Task: estimate the r2SCAN+U result for BaNiTeO6 in P312.
Answer: me* (∥ ab) 1.8 mₑ and conduction-band effective mass along c 4.5 mₑ